According to RPBE ΔSCF on r2SCAN+rVV10 geometries, a surface Ir atom (bonded to 9 Ir, and to O of the adsorbate; 1.2 Å below the adsorbate-free surface's top heavy atom) beside intact adsorbed acetylacetone (enol) on (2×2) phase of fcc-site O on Ir(111) at 1/4 ML coverage (at a coverage of 0.98/nm²) (remark: its lab check passed, but had no case like this; a bond of the surface opens) has an Ir 4f7/2 core-level binding energy relative to E_F (calibrated against one experimental peak) of 60.81 eV and an Ir 4f7/2 binding energy shift relative to the substrate peak of 0.00 eV.